DFT results

## CaAuF$_{5}$ (P$\bar{1}$)
DFT-HSE06 results
high-frequency dielectric constant: 2.17
refractive index n: 1.47
birefringence δ: 0.164
reflectance in the transparent region below the gap: 0.037
electronic polarizability α$_{e}$: 7.96 Å³ per formula unit

## CaLa$_{4}$Cu$_{6}$S$_{10}$ (P$\bar{1}$)
DFT-HSE06 results
high-frequency dielectric constant: 7.10
refractive index n: 2.66
birefringence δ: 0.089
reflectance in the transparent region below the gap: 0.206
electronic polarizability α$_{e}$: 66.8 Å³ per formula unit

## Ba6Ru2ON6 (R-3)
PBEsol+U results
high-frequency dielectric constant: 12.3
ε$_{0}$ − ε$_{∞}$: 13.7
refractive index n: 3.51
birefringence δ: 0.428
reflectance in the transparent region below the gap: 0.310
electronic polarizability α$_{e}$: 58.3 Å³ per formula unit

## K2MnP2S6 (P21/c)
r2SCAN+rVV10 and HSE06 results
high-frequency dielectric constant: 4.04
ε$_{0}$ − ε$_{∞}$: 4.20
refractive index n: 2.01
birefringence δ: 0.251
reflectance in the transparent region below the gap: 0.113
electronic polarizability α$_{e}$: 31.9 Å³ per formula unit

## orthorhombic SiS2 (Ibam)
DFT-HSE06 results
high-frequency dielectric constant: 3.84
refractive index n: 1.96
birefringence δ: 0.350
reflectance in the transparent region below the gap: 0.105
electronic polarizability α$_{e}$: 8.48 Å³ per formula unit

## LiSr$_{2}$ReN$_{4}$ (P2$_{1}$/m)
DFT-HSE06 results
high-frequency dielectric constant: 4.71
refractive index n: 2.17
birefringence δ: 0.022
reflectance in the transparent region below the gap: 0.136
electronic polarizability α$_{e}$: 15.7 Å³ per formula unit

## MgZnF$_{4}$ (Pnc2)
DFT-r2SCAN results
high-frequency dielectric constant: 2.19
ε$_{0}$ − ε$_{∞}$: 4.43
refractive index n: 1.48
birefringence δ: 0.010
reflectance in the transparent region below the gap: 0.037
electronic polarizability α$_{e}$: 4.48 Å³ per formula unit
experiment: MgZnF4 (phase not stated): refractive index 1.4 (single crystal, at 589 nm, in the basal plane)

## BiMnS$_{2}$Cl (Pnma)
r2SCAN and PBEsol+U results
high-frequency dielectric constant: 8.05
ε$_{0}$ − ε$_{∞}$: 18.3
refractive index n: 2.84
birefringence δ: 0.396
reflectance in the transparent region below the gap: 0.229
electronic polarizability α$_{e}$: 18.9 Å³ per formula unit

## RbSm$_{2}$CuSe$_{4}$ (Cmcm)
DFT-HSE06 results
high-frequency dielectric constant: 6.20
refractive index n: 2.49
birefringence δ: 0.178
reflectance in the transparent region below the gap: 0.182
electronic polarizability α$_{e}$: 32.6 Å³ per formula unit

## EuCrTeO$_{6}$ (P$\bar{3}$1c)
DFT-HSE06 results
high-frequency dielectric constant: 3.93
refractive index n: 1.98
birefringence δ: 0.102
reflectance in the transparent region below the gap: 0.109
electronic polarizability α$_{e}$: 13.6 Å³ per formula unit

## CdTe (P6$_{4}$22)
r2SCAN and r2SCAN+rVV10 results
high-frequency dielectric constant: 9.92
ε$_{0}$ − ε$_{∞}$: 7.79
refractive index n: 3.15
birefringence δ: 0.346
reflectance in the transparent region below the gap: 0.268
electronic polarizability α$_{e}$: 11.0 Å³ per formula unit
experiment: CdTe (F-43m): refractive index 2.75 (below the absorption edge); CdTe (phase not stated): electronic permittivity 7.2 (80 K)

## YCuS$_{2}$ (P2/m)
DFT-r2SCAN results
high-frequency dielectric constant: 7.49
ε$_{0}$ − ε$_{∞}$: 6.53
refractive index n: 2.74
birefringence δ: 0.112
reflectance in the transparent region below the gap: 0.216
electronic polarizability α$_{e}$: 13.3 Å³ per formula unit

## KAgF$_{4}$ (I4/mcm)
DFT-r2SCAN results
high-frequency dielectric constant: 2.38
ε$_{0}$ − ε$_{∞}$: 2.19
refractive index n: 1.54
birefringence δ: 0.061
reflectance in the transparent region below the gap: 0.046
electronic polarizability α$_{e}$: 7.42 Å³ per formula unit

## HoWB$_{4}$ (Pbam)
DFT-r2SCAN results
high-frequency dielectric constant: 29.5
ε$_{0}$ − ε$_{∞}$: 5.91
refractive index n: 5.44
birefringence δ: 0.516
reflectance in the transparent region below the gap: 0.475
electronic polarizability α$_{e}$: 13.6 Å³ per formula unit

## NiCoP4O12 (C2/c)
DFT-HSE06 results
high-frequency dielectric constant: 2.69
refractive index n: 1.64
birefringence δ: 0.021
reflectance in the transparent region below the gap: 0.059
electronic polarizability α$_{e}$: 18.2 Å³ per formula unit

## Ca$_{6}$MnN$_{5}$ (P6$_{3}$/mcm)
r2SCAN and PBEsol+U results
high-frequency dielectric constant: 6.11
ε$_{0}$ − ε$_{∞}$: 7.97
refractive index n: 2.47
birefringence δ: 0.019
reflectance in the transparent region below the gap: 0.180
electronic polarizability α$_{e}$: 30.6 Å³ per formula unit

## Ag$_{3}$Sc(PO$_{4}$)$_{2}$ (C2/m)
DFT-r2SCAN results
remark: has imaginary modes
high-frequency dielectric constant: 3.74
refractive index n: 1.93
birefringence δ: 0.082
reflectance in the transparent region below the gap: 0.101
electronic polarizability α$_{e}$: 20.2 Å³ per formula unit
highest polar longitudinal optical phonon frequency: 1161 cm⁻¹

## NiV$_{3}$O$_{8}$ (P1)
r2SCAN+U and HSE06 results
high-frequency dielectric constant: 5.62
ε$_{0}$ − ε$_{∞}$: 21.5
refractive index n: 2.37
birefringence δ: 0.300
reflectance in the transparent region below the gap: 0.165
electronic polarizability α$_{e}$: 19.8 Å³ per formula unit

## ZnIn$_{2}$GeO$_{6}$ (R3)
DFT-HSE06 results
high-frequency dielectric constant: 4.04
refractive index n: 2.01
birefringence δ: 0.054
reflectance in the transparent region below the gap: 0.113
electronic polarizability α$_{e}$: 13.4 Å³ per formula unit

## W$_{2}$TeSe$_{3}$ (P3m1)
r2SCAN and r2SCAN+rVV10 results
high-frequency dielectric constant: 12.6
ε$_{0}$ − ε$_{∞}$: 0.33
refractive index n: 3.55
birefringence δ: 1.330
reflectance in the transparent region below the gap: 0.314
electronic polarizability α$_{e}$: 24.8 Å³ per formula unit

## TlF$_{3}$ (Pnma)
DFT-r2SCAN results
high-frequency dielectric constant: 3.46
ε$_{0}$ − ε$_{∞}$: 9.32
refractive index n: 1.86
birefringence δ: 0.067
reflectance in the transparent region below the gap: 0.090
electronic polarizability α$_{e}$: 5.38 Å³ per formula unit

## YCu$_{2}$O$_{4}$ (C2/c)
DFT-HSE06 results
high-frequency dielectric constant: 5.84
refractive index n: 2.42
birefringence δ: 0.546
reflectance in the transparent region below the gap: 0.172
electronic polarizability α$_{e}$: 11.2 Å³ per formula unit

## HgZnSe$_{2}$ (Cm)
r2SCAN and r2SCAN+rVV10 results
high-frequency dielectric constant: 9.09
ε$_{0}$ − ε$_{∞}$: 6.82
refractive index n: 3.01
birefringence δ: 0.071
reflectance in the transparent region below the gap: 0.252
electronic polarizability α$_{e}$: 17.7 Å³ per formula unit

## Ca$_{2}$FeO$_{3}$Br (P4/nmm)
DFT-HSE06 results
high-frequency dielectric constant: 4.01
refractive index n: 2.00
birefringence δ: 0.077
reflectance in the transparent region below the gap: 0.111
electronic polarizability α$_{e}$: 12.9 Å³ per formula unit

## Ag$_{3}$NbTe$_{2}$S$_{2}$ (Cmm2)
DFT-HSE06 results
high-frequency dielectric constant: 5.69
refractive index n: 2.39
birefringence δ: 0.162
reflectance in the transparent region below the gap: 0.168
electronic polarizability α$_{e}$: 33.9 Å³ per formula unit

## BaAu2GeSe3S (P1)
r2SCAN and r2SCAN+rVV10 results
high-frequency dielectric constant: 7.08
ε$_{0}$ − ε$_{∞}$: 5.65
refractive index n: 2.66
birefringence δ: 0.341
reflectance in the transparent region below the gap: 0.206
electronic polarizability α$_{e}$: 34.3 Å³ per formula unit

## Yb$_{2}$Ru$_{2}$O$_{7}$ (Fd$\bar{3}$m)
PBEsol+U results
high-frequency dielectric constant: 7.45
ε$_{0}$ − ε$_{∞}$: 11.7
refractive index n: 2.73
birefringence δ: 0.000
reflectance in the transparent region below the gap: 0.215
electronic polarizability α$_{e}$: 20.6 Å³ per formula unit

## Bi2Al4O9 (Pbam)
DFT-HSE06 results
high-frequency dielectric constant: 3.82
refractive index n: 1.95
birefringence δ: 0.085
reflectance in the transparent region below the gap: 0.104
electronic polarizability α$_{e}$: 20.7 Å³ per formula unit

## BiZn$_{2}$SbO$_{6}$ (R3)
DFT-r2SCAN results
high-frequency dielectric constant: 4.59
ε$_{0}$ − ε$_{∞}$: 23.1
refractive index n: 2.14
birefringence δ: 0.025
reflectance in the transparent region below the gap: 0.132
electronic polarizability α$_{e}$: 17.2 Å³ per formula unit

## Na2Mn2S3 (C2/c)
DFT-HSE06 results
high-frequency dielectric constant: 4.20
refractive index n: 2.05
birefringence δ: 0.108
reflectance in the transparent region below the gap: 0.118
electronic polarizability α$_{e}$: 18.2 Å³ per formula unit

## SrCa5P4 (C2/m)
DFT-HSE06 results
high-frequency dielectric constant: 6.61
refractive index n: 2.57
birefringence δ: 0.069
reflectance in the transparent region below the gap: 0.194
electronic polarizability α$_{e}$: 42.3 Å³ per formula unit

## Cu$_{2}$HfTe$_{2}$Se (C2/m)
DFT-r2SCAN results
high-frequency dielectric constant: 11.5
ε$_{0}$ − ε$_{∞}$: 3.15
refractive index n: 3.39
birefringence δ: 0.570
reflectance in the transparent region below the gap: 0.297
electronic polarizability α$_{e}$: 26.6 Å³ per formula unit